Crystal & Symmetry & Method & Remark & Magnetic moment [μB/atom] \\
\hline
ordered Sr0.25Ca1.75SnSe4 & No. 12 & HSEsol & - & 0.0 \\
Mg2Rh5ZnB2 & No. 127 & DFT-r2SCAN & - & 0.0 \\
CaY2Ga6 & P6/mmm & DFT-r2SCAN & - & 0.0 \\
Mg2GaPN4 & No. 31 & DFT-HSE06 & - & 0.0 \\
NaGeP & P63mc & r2SCAN+rVV10 & - & 0.0 \\
LiCaAs & No. 216 & DFT-HSE06 & - & 0.0 \\
CdZn2S3 & No. 9 & DFT-HSE06 & - & 0.0 \\
Hf36GaSn18P17 & P-3m1 & DFT-r2SCAN & - & 0.0 \\
Lu17PdAl6O36 & No. 1 & DFT-r2SCAN & the magnetic order is undecided & 0.0 \\
GdCo2Ni2B & No. 35 & DFT-r2SCAN & the magnetic order is undecided & 0.8 \\
Ni5SbTe2 & No. 139 & DFT-PBEsol & - & 0.0 \\
RuZnB & Fddd & r2SCAN+rVV10 & - & 0.0 \\
MnCo2Ga3 & No. 123 & DFT-r2SCAN & - & 0.0 \\
1T-VTe2 & No. 164 & vdW-DF-cx & - & 0.0 \\
Sc11Ga20OsO48 & No. 1 & DFT-r2SCAN & the magnetic order is undecided & 0.0 \\
ZrCoP & No. 62 & DFT-PBEsol & - & 0.0 \\